DFT-LDA predicts that PtCu3 (Pmm2) (remark: doubtful) has a mean carrier speed at the Fermi energy of 6.446 10⁵ m/s.
DFT (PBEsol) predicts that Hf2GaC (R3m) (at 4 GPa) has a mean carrier speed at the Fermi energy of 5.804 10⁵ m/s.
WC gives L12 VPd3 (remark: doubtful) a mean carrier speed at the Fermi energy of 2.084 10⁵ m/s.
DFT (PBEsol) gives HfPo (Fm-3m) (remark: doubtful) a mean carrier speed at the Fermi energy of 5.249 10⁵ m/s.